First-principles data

| crystal | space group | case | method | strain along the (0001) plane normal [%] |
|---|---|---|---|---|
| Au2 Cu1 Sn3 | P6₃/mmc, hexagonal | ε_biax = -2.25% in the (0001) plane | r²SCAN | 1.813 |
| Mo1 S8 Ta1 V2 | P6̄m2, hexagonal | ε_biax = +2.25% in the (0001) plane | PBE+D3(BJ) | -1.059 |
| Bi2 Sb1 Te3 | P3m1, trigonal | ε_biax = -2% in the (0001) plane | PBE+D3(BJ) | 2.255 |
| Ge3 Hf1 Sr1 Zn6 | P6̄, hexagonal | ε_biax = +0.8% in the (0001) plane | GGA-PBEsol | -0.598 |
| 1T-PtS2 | P-3m1 | -1.2% biaxial strain in the (0001) plane | rev-vdW-DF2 | 2.704 |
| Cr1 S2 Se2 Ta1 | P3m1, trigonal | ε_biax = -1.5% in the (0001) plane | rev-vdW-DF2 | 0.611 |
| GeSi7 | R3m | +2% biaxial strain in the (0001) plane | LDA | -0.866 |
| In1 La2 | P6₃/mmc, hexagonal | ε_biax = +1% in the (0001) plane | r²SCAN | -0.604 |
| N6 Nb5 | P6₃/mcm, hexagonal | ε_biax = +1.5% in the (0001) plane | r²SCAN | -0.887 |
| WMo3N4 | P-6m2 | +1.5% biaxial strain in the (0001) plane | GGA-PBE | -0.814 |
| MoCrC2 | P63/mmc | +0.5% biaxial strain in the (0001) plane | GGA-PBEsol | -0.248 |
| Al3PAs2 | P3m1 | +2.4% biaxial strain in the (0001) plane | GGA-PBEsol | -1.255 |
| 24R-SiC | R3m | +1% biaxial strain in the (0001) plane | GGA-PBEsol | -0.207 |
| MgCdS2 | R-3m | -1.5% biaxial strain in the (0001) plane | GGA-PBE | 1.095 |
| h-boron nitride | - | ε_biax = -3% in the (0001) plane | rev-vdW-DF2 | -0.516 |
| Ge3Si3N8 | P-6 | +1% biaxial strain in the (0001) plane | GGA-PBEsol | -0.408 |
| Cl6 Cs2 In1 Li1 | R3̄m, rhombohedral | ε_biax = +1.6% in the (0001) plane | r²SCAN | -0.794 |
| Re1 S4 V1 | P6̄m2, hexagonal | ε_biax = -1.5% in the (0001) plane | PBE+D3(BJ) | 0.567 |
| NbW2C2N | P3m1 | +2% biaxial strain in the (0001) plane | LDA | -0.738 |
| Ga1 In1 S2 | R3m, rhombohedral | ε_biax = +1% in the (0001) plane | PBE+D3(BJ) | -0.680 |
| B2 Fe1 N3 | R32, rhombohedral | ε_biax = -0.8% in the (0001) plane | rev-vdW-DF2 | 0.665 |
| Ga1 In3 S1 Se3 | P3m1, trigonal | ε_biax = +1% in the (0001) plane | r2SCAN+D3(BJ) | -0.649 |
| C5 Hf1 Ti3 W1 | R3m, rhombohedral | ε_biax = -1.5% in the (0001) plane | GGA-PBE | 0.902 |
| Au1 C2 N2 Na1 | R3̄, rhombohedral | ε_biax = +0.5% in the (0001) plane | r²SCAN | -0.260 |